Calculated properties

reaction Rh(CH2CHCHCH2)(Cp)* → Rh(CH2CHCHCH2)* + (Cp)* on Rh(111) precovered with 12.7 H per nm², 1.57 nm² surface supercell | rev-vdW-DF2 (remark: this method missed its lab check on clean surfaces' barriers; the top lies below the separated reactants or products) | transition-state energy referenced to the vapour-phase reactant: -1.95 eV | transition-state energy relative to that on the clean surface, both referenced to the gas phase: 0.88 eV
HCOOH(ads) → HCOO(ads) + H(ads) on Ru(0001) at a PF3 precoverage of 2.9 nm⁻², 1.02 nm² surface supercell | RPBE//rev-vdW-DF2 (remark: any barrier to entering the layer is left out) | transition-state energy referenced to the vapour-phase reactant: 0.26 eV
reaction CH3CH2OH* → CH2CH2OH* + H* on Mo(110) with 1.1 toluene per nm² preadsorbed, 1.75 nm² surface supercell | r²SCAN+rVV10//rev-vdW-DF2 (remark: the same calculation in rev-vdW-DF2 missed its lab check on clean surfaces' barriers; any barrier to entering the layer is left out) | transition-state energy referenced to the vapour-phase reactant: -0.21 eV
SiH2Cl2(ads) → SiH2Cl(ads) + Cl(ads) on TiSi2(111) (C54 phase, Si termination, F precoverage 15.4 nm⁻²), 1.36 nm² surface supercell | r²SCAN+rVV10//rev-vdW-DF2 (remark: the same calculation in rev-vdW-DF2 missed its lab check on clean surfaces' barriers; the layer has a lower arrangement that the search missed; the surface itself rearranges; counts from the reactant's rearranged layer; may include a further rebuilding of the surface) | transition-state energy referenced to the vapour-phase reactant: 1.22 eV